[r2SCAN-D4//ωB97X-D3(BJ)] the gas-phase dissociation C2F5Cl → CF2ClCF2 + F, parent molecule: chloropentafluoroethane (remark: not checked against measurements): dissociation energy at 0 K = 5.13 eV
[CCSD(T)//ωB97X-D3(BJ)] vapor-phase elimination of atomic Cl from CH3CCl3 to give CH3CCl2, parent molecule: 1,1,1-trichloroethane (remark: not checked against measurements): dissociation energy at 0 K = 3.14 eV